Calculated properties

InAu2Sr (10-10) (P63/mmc), 8.3 Å slab by r²SCAN => surface energy σ 0.86 J m⁻²
NiCaO3 (11-20) (R-3c), 10.6 Å slab by r²SCAN => surface energy σ 1.14 J m⁻²
Cr3N (P6322), (11-20) surface, 6.9 Å film by PET-OMat-S (machine-learned potential) => surface energy σ 2.71 J m⁻²
AlCoRhRu (11-20) (P3m1), 6.8 Å slab by LDA (remark: doubtful: it includes the strain energy of another functional's geometry) => surface energy σ 2.65 J m⁻²
YPo (Fm-3m), (001) surface, 15.6 Å film by LDA (remark: doubtful: it includes the strain energy of another functional's geometry) => surface energy σ 0.51 J m⁻²
Zn6Pd5 (110) (C2/m), 10.5 Å slab by r²SCAN => surface energy σ 1.31 J m⁻²
RhFeS4 (010) (P21/c), 11.0 Å slab by PBEsol => surface energy σ 0.80 J m⁻²
Fe5CoPt4 (Pmmm), (110) surface, 6.5 Å film by EAM (force field) => surface energy σ 2.34 J m⁻²
Pt2BaAsSb (100) (P21/m), 9.4 Å slab by r²SCAN => surface energy σ 0.66 J m⁻²
Co5Mo (10-10) (P-62m), 11.3 Å slab by HSEsol (remark: doubtful: it includes the strain energy of another functional's geometry) => surface energy σ 1.78 J m⁻²
In4Cu2Au (100) (C2/m), 3.6 Å slab by LDA => surface energy σ 1.20 J m⁻²
RhLaGe (110) (I41md), 4.6 Å slab by HSE06 (remark: doubtful: it includes the strain energy of another functional's geometry) => surface energy σ 1.06 J m⁻²
Zn3AuPt2 (110) (P4/mmm), 6.0 Å slab by PBEsol => surface energy σ 1.58 J m⁻²
Zn2Ca3As4 (010) (C2/m), 8.2 Å slab by MS-B86bl (remark: doubtful: it includes the strain energy of another functional's geometry) => surface energy σ 0.77 J m⁻²
Pd2LaSrAs2 (11-20) (P-3m1), 8.6 Å slab by r²SCAN => surface energy σ 1.17 J m⁻²
CoFe (Pm-3m), (110) surface, 4.0 Å film by EAM (force field) => surface energy σ 1.75 J m⁻²
Mo2VB2 (101) (P4/mbm), 5.5 Å slab by PET-OMAD-S (machine-learned potential) => surface energy σ 3.70 J m⁻²
In2CuNi2 (10-10) (P-3m1), 3.6 Å slab by r²SCAN => surface energy σ 1.50 J m⁻²
Al4N2PAs (11-20) (P3m1), 5.3 Å slab by r²SCAN => surface energy σ 0.67 J m⁻²
V2Al3 (P4132), (001) surface, 6.6 Å film by LDA (remark: doubtful: it includes the strain energy of another functional's geometry) => surface energy σ 1.99 J m⁻²
PdCo2Sc3 (110) (P4/mmm), 6.7 Å slab by BEEF-vdW (remark: doubtful: it includes the strain energy of another functional's geometry) => surface energy σ 1.60 J m⁻²
Ag2LaMg (10-10) (P63/mmc), 12.5 Å slab by r²SCAN => surface energy σ 1.12 J m⁻²
SnTe3 (110) (P4/mmm), 12.6 Å slab by MS-PBEl (remark: doubtful: it includes the strain energy of another functional's geometry) => surface energy σ 0.11 J m⁻²
InAgLaSr (110) (F-43m), 5.5 Å slab by PBEsol => surface energy σ 0.63 J m⁻²